With vdW-DF2, we obtain for the (11-20) face of As1 N2 S1 Zr4 [P-6m2] (d_slab = 6.8 Å) (remark: doubtful: it includes the strain energy of another functional's geometry) a surface energy per unit area of 1.4 J m-2.